DFT results

## Li12Ni9Al26Si(01-12) (P-3m1), no spin
r2SCAN+rVV10 results
surface energy σ: 1.1 J/m2

## K3Cu(CN)4 (R3c)
r2SCAN+rVV10 results
mass per unit volume: 2.15 g/cm^3
formation energy with respect to competing phases: 63 meV/atom
cohesive energy of the solid: 5.08 eV/atom
measured: density 2.03 g/cm³

## Si5O4N4 (Pmc21), (010) surface
DFT-r2SCAN results
surface energy σ: 1.8 J/m2

## TeS2 (P-3m1)
rev-vdW-DF2 results
mass per unit volume: 4.36 g/cm^3
formation energy with respect to competing phases: 26 meV/atom

## Cd2In2Se5 (C2)
DFT-HSE06 results
computed Eg: 1.6 eV

## Li5Hf13N16 (Pm)
DFT-r2SCAN results
volume per atom: 11 A^3/atom

## La3BiO2S4 (P2_1/m), temperature: 300, carriers: electrons, doping: 19
phonons at Γ and the response to a field (r2SCAN+rVV10) results
static relative permittivity supplied to AMSET: 17.8
effective polar phonon energy: 39 meV

## K2MgTe2 (P-4m2)
r2SCAN+rVV10 results
enthalpy of formation: -1.1 eV/atom

## Cd3GeTe4 (P-43m), interstitial H
r2SCAN, against HSE06's band edges results
acceptor transition level relative to the valence band maximum: 0.45 eV
deepest defect level measured from the nearest band edge: 0.45 eV
E_f(H_i⁺) at the VBM referenced to H2(g): 1.17 eV

## Bi2O3 (C2), (101) surface
DFT-r2SCAN results
surface energy σ: 0.4 J/m2

## Cu3Mn2TaO6 (C2/m)
DFT-HSE06 results
largest site-resolved magnetic moment: 4.28 μ_B
magnetization: 0.00 T
energy of the lowest non-ferromagnetic order relative to the ferromagnetic state: -15 meV per magnetic atom

## LiAgCdSiS4 (I-4)
DFT-HSE06 results
computed Eg: 3.2 eV